| formula | symmetry | method | remark | mean electron effective mass [electron masses] |
|---|---|---|---|---|
| YInCu2Te4 | P2/m | HSE06 | - | 0.15 |
| ordered CdGe0.5Si0.5P2 | I-4 | SOGGA | doubtful | 0.31 |
| Cs2CaI2Cl2 | I4/mmm | LDA | - | 0.40 |
| Cs2TeO4 (cesium tellurate) | I4/mmm | r2SCAN | - | 0.73 |
| Y4GaN5 | Immm | LDA | - | 0.25 |
| half-Heusler TiIrAs | - | vdW-DF-C09 | - | 0.60 |
| MgGa4As4Se | R3m | r2SCAN | - | 0.07 |
| RbRhSe2 | R3m | rev-vdW-DF2 | - | 0.32 |